Computed values

Calculations on a (010) slab of Ru₆V₅Zn (space group No. 65) (film thickness 6.3 Å) with LDA (remark: doubtful: it includes the strain energy of another functional's geometry) yield a surface energy of 3.3 J/m2.
Calculations on a (001) slab of Fe₂Ge (space group No. 139) (film thickness 11.6 Å) with HISS (remark: doubtful: it includes the strain energy of another functional's geometry) yield a surface energy of 1.8 J/m2.
With SevenNet-l3i5 (machine-learned potential), we obtain for the (100) surface of stannite Cu2HgGeTe4 (space group I-42m) (15.3 Å film) a surface energy of 0.3 J/m2.
Calculations on a (112̄0) slab of HfNi₂Si₂Ti (space group No. 160) (film thickness 4.0 Å) with LDA (remark: doubtful: it includes the strain energy of another functional's geometry) yield a surface energy of 2.5 J/m2.